C2H2 adsorbed on bare monoclinic HfO2(-111), coverage 0.76 per nm², intact by r2SCAN+rVV10 => length of the shortest adsorbate-to-surface C-Hf bond 2.28 angstrom, length of the shortest adsorbate-to-surface C-O bond 1.41 angstrom, largest change in C–C bond distance upon adsorption 0.137 angstrom, maximum adsorption-induced C–H bond length change 0.031 angstrom